crystal, symmetry, theory, result
HfSi4C4Sn, Cm, PBEsol, ρ 5.589 g/cc; nearest-neighbor distance averaged over all atoms 1.936 Å; length of lattice vector a 10.23 Å; lattice constant b 3.146 Å; c lattice constant 8.453 Å; interaxial angle β in the conventional cell 91.43 degrees
NaBrF6, R-3m, HSE06, ρ 2.842 g/cc; nearest-neighbor distance averaged over all atoms 2.008 Å; length of lattice vector a 5.394 Å; c lattice constant 15.09 Å